- Ba3Si2As4 in C2/c: HSE06 with spin-orbit coupling where it matters, at 300 K m*_DOS,h (HSE06) 2.59 m0